Calculated properties

- ordered AlAs0.5Sb0.5 (No. 160), +2.4% [0001]/[1-100] shear strain: PBEsol+D3(BJ) E(ε) − E(0) 1.321 meV atom⁻¹, shear stress 0.688 GPa
- Pd3Cu (No. 65), under biaxial strain of -1.6% in the (001) plane: DFT-PBE (remark: doubtful) E(ε) − E(0) 6.276 meV atom⁻¹